MACE-MPA-0 (machine-learned potential) predicts that AuGaTe2 (I-42d) (remark: without LO-TO splitting) has a highest Γ-point phonon frequency of 181 1/cm.